DFT results

With r2SCAN+U, we obtain for CrRhO4 (I41md, no. 109) a nearest neighbours (Cr–O) of 1.91 Å and a nearest neighbours (Rh–O) of 1.94 Å.
Calculations on Rb2KPu3O12 (R-3m, no. 166) with r2SCAN+U yield a sizes of spin moments (with spin-orbit coupling, Pu) of 1.00 μB and a net spin moment (with spin-orbit coupling) of 0.97 μB per formula unit.
With r2SCAN meta-GGA, we obtain for FeNi (C2/m, no. 12) a formation energy of -0.06 eV/atom.
With r2SCAN meta-GGA, we obtain for Ba5Re3O15Br (P63cm, no. 185) an electron density of states mass of 19 m_e, an effective density of conduction states at 300 K of 2.1e+21 per cm³, a distance to the next conduction band of 0.00 eV, a hole mass of 17 m_e, a hole density of states mass of 13 m_e and an effective density of valence states at 300 K of 1.2e+21 per cm³.
With r2SCAN+rVV10, we obtain for Sc6Sb5Te (C2/m, no. 12) an interband ε2 (0.5 eV) of 3.0, an interband ε2 (0.75 eV) of 7.5, an interband ε2 (1 eV) of 11, an interband ε2 (1.25 eV) of 11, an interband ε2 (1.5 eV) of 12 and an interband ε2 (2 eV) of 14.
Calculations on Rb3BiSb2O6 (P-3m1, no. 164) with r2SCAN meta-GGA yield an electron density of states mass of 0.79 m_e, an effective density of conduction states at 300 K of 1.8e+19 per cm³, a distance to the next conduction band of 0.00 eV, a hole mass of 0.40 m_e, a hole density of states mass of 0.39 m_e and an effective density of valence states at 300 K of 6e+18 per cm³.
Calculations on Sr6Bi2ON (Fm-3m, no. 225) with r2SCAN+rVV10 yield an interband ε2 (3 eV) of 8.5 and an interband ε2 (5 eV) of 5.5.
With r2SCAN+rVV10, we obtain for Tl2HgBr8 (C2/m) a volume of 33.5 Å³/atom.